When the band of the symmetric Si-C stretch of CH3 bonded to Si (mixed with the symmetric Si-O stretch of O bonded to two Si; one mode per cell) at the reacting site before the step O-SiMe3* + [AlMe2(OiPr)]2 → O-Al2Me3(OiPr)2* + SiMe4 (earlier: SiMe3(NMe2) binds at O-H and loses NMe2 as HNMe2) on α-cristobalite SiO2(101) with a single-silanol density of 4.9 nm⁻² (in-plane cell area of 1.6 nm²) is calculated with DFT-PBEsol (remark: not checked against measurements; less sure, as it couples to atoms that were held), the IR intensity per cell with the field normal to the surface is 4.9 km/mol. We ran DFT-PBEsol on the band of the rock of CH3 bonded to two Zn (mixed with the motion of the slab's own bonds; the lower in wavenumber of 2 such; one mode per cell) at the reacting site after the step AlMe2* → AlMe* + Me* (earlier: AlMe3 monomer dissociates at its bond to Me) on a-InGaZnO4, bare surface (in-plane cell area of 1.2 nm²) (remark: not checked against measurements; one small patch, and a learned potential made the glass; the product may have lower forms) and found that its IR intensity per cell with the field normal to the surface is 0.1 km/mol. We ran r2SCAN+rVV10 on the band of the Si-H stretch of SiH bonded to Ge and two Si (one mode per cell) at the reacting site after the step SiH2Cl2(g) → SiH2Cl* + Cl* (at two bonded surface atoms (bare Si and bare Ge)) on Si(110) covered with hydrogen except at the reacting site (in-plane cell area of 1.3 nm²) (remark: not checked against measurements; the product may have lower forms) and found that its IR intensity per cell with the field normal to the surface is 4.7 km/mol. We ran DFT-PBEsol on the band of the N-C stretch of CH2 bonded to C and N (mixed with the C-C stretch of CH3 bonded to C; rock of CH3 bonded to C; the lower in wavenumber of 2 such; one mode per cell) at the reacting site after the step N-H* + Hf(NEtMe)4 → N-Hf(NEtMe)3* + HNEtMe on β-Si3N4(0001) surface terminated with 6.0 NH2 and 6.0 NH per nm² (in-plane cell area of 1.5 nm²) (remark: not checked against measurements; the product may have lower forms) and found that its IR intensity per cell with the field normal to the surface is 1.4 km/mol.